| formula | symmetry | case | theory | remark | result |
|---|---|---|---|---|---|
| monoclinic TaZrTeS₃ | Pm, no. 6 | - | r²SCAN+rVV10 | doubtful: it includes the strain energy of another functional's geometry | ΔHf -1.3 eV atom⁻¹ |
| rhombohedral CaNiPI | R3m, no. 160 | nanosheet, 1 layer | GGA-PBE | - | density of electronic states g(E) within roughly 0.2 eV on either side of the Fermi level 0.811 states/eV per atom |
| Mg3ZnGe4O12 | C2 | - | rigid-ion Morse (force field) | - | Hill-averaged shear modulus GH 42.80 GPa; modulus of elasticity (Hill average) 104.2 GPa; frequency of the highest optical mode at Γ in the computed cell 919.1 cm^-1; mixing energy relative to MgGeO₃ and ZnGeO₃ in the C2/c structure 8.608 meV atom⁻¹; Poisson's ratio νH in the Hill approximation 0.218; isotropic aggregate VP 5.131 km/s |
| monoclinic Ag₂PbSnSe₄ | C2, no. 5 | - | GGA-PBE | - | lattice parameter along the a axis 8.837 Å; unit-cell parameter b 12.87 Å; cell length c 6.250 Å; theoretical density 5.666 g/cm³; mean NN distance 2.670 Å; average distance from Sn to its 4 nearest neighbors 2.599 Å |
| titanium monosilicide | - | (100) thin film, about 13 Å thick, with Cu for the outermost Si | GGA-PBE | - | WF 3.0 eV |
| trigonal Pt₂Al₃ | P3̄m1, no. 164 | neutral Al antisite on the Pt site, 30-atom cell, Al-rich | GGA-PBEsol | - | E_form 0.3 eV |
| orthorhombic Ag₆LiInS₄ | I222, no. 23 | - | GGA-PBEsol | doubtful: the cell and its end members may not have kept one structure | mixing energy relative to Ag₃LiS₂ and Ag₃InS₂ in the Ibam structure -15.36 meV atom⁻¹ |
| PtGa | P213 | neutral Ga vacancy, 32-atom cell | GGA-PBE | doubtful | density of electronic states g(E) within roughly 0.4 eV on either side of the Fermi level 0.365 states/eV per atom |
| rhombohedral alumina | R3m, no. 160 | Ga replacing Al (5-fold site), 1 in 14 | r²SCAN | - | lattice parameter along the a axis 3.015 Å; cell length c 17.38 Å; doped-site bond distance d_avg, averaged over the 5 nearest neighbours 1.882 Å; change in cell volume per atom 1.181 % |
| monoclinic Au₄N₃F₃ | C2, no. 5 | (100) facet, 13.4 Å film | r²SCAN | - | VBM depth below vacuum 6.0 eV |
| germanium dioxide | - | (101) thin film, about 7 Å thick | PBE0@PBE | - | VBM depth below vacuum 9.3 eV |
| rhombohedral CoNiGe₂Si₂ | R3m, no. 160 | - | GGA-PBE | - | density of electronic states g(E) within roughly 0.4 eV on either side of the Fermi level 0.262 states/eV per atom |
| rhombohedral thallium bismuth sulfide | R3̄m, no. 166 | (112̄0) facet, 8.2 Å film | GGA-PBE | - | VBM depth below vacuum 4.7 eV |
| Ga3Al3As2PSb3 | P31m | (10-10) surface, 6.3 Å film | PBEsol+D3 | - | conduction band minimum below the vacuum level 4.7 eV |
| HfTiBr8 | P2 | - | PBE+D3(BJ) | - | average distance between each Br atom and its closest neighbour 2.500 Å |
| beta-antimony tetroxide | C2/c, no. 15 | (001) facet, 3.9 Å film | PW91 | doubtful: it includes the strain energy of another functional's geometry | surface energy 1.0 J/m² |
| triclinic ordered Sc₀.₅In₀.₅N | P1̄, no. 2 | neutral N-site vacancy (next to 4 In and 2 Sc), 24-atom cell, from the pure elements | GGA-PBEsol | doubtful: it relaxed to a cell whose proportions differ from the given one's by over 8% | E_form 1.9 eV |
| rhombohedral ordered Cd₀.₅Zn₀.₅O | R3m, no. 160 | (112̄0) facet, 6.7 Å film | GGA-PBEsol | - | mean NN distance 1.956 Å; film thickness (nucleus to nucleus) 5.464 Å; minimum nearest-neighbour distance 1.856 Å |
| ZrMoN2 | P-6m2 | neutral Mo-on-Zr antisite, 32-atom cell, from the pure elements | GGA-PBEsol | - | E_form 3.0 eV |
| Al3PAs2 | P3m1 | - | GGA-PBE | - | lowest zone-centre optic mode frequency (negative when imaginary) 68.10 cm^-1 |
| MoSi2-type Cr₂Al | - | (100) facet, 4.4 Å film | LDA | doubtful: the average over energy may be far from the value at the Fermi level itself, and can even change the other way | density of electronic states g(E) within roughly 0.2 eV on either side of the Fermi level 1.417 states/eV per atom |
| BaMgC2O6 | R-3m | (11-20) surface, 5.0 Å film | LDA | - | conduction band minimum below the vacuum level 2.9 eV |
| YSc4N5 | C2/m | (100) surface, 9.4 Å film | rev-vdW-DF2 | - | VBM depth below vacuum 4.1 eV |
| orthorhombic CoPt₂Ni | Pmmm, no. 47 | (110) facet, 4.3 Å film | GGA-PBE | - | density of electronic states g(E) within roughly 0.2 eV on either side of the Fermi level 1.530 states/eV per atom; spin polarization P close to the Fermi level -52.85 %; max. atomic spin moment ms 1.991 μ_B |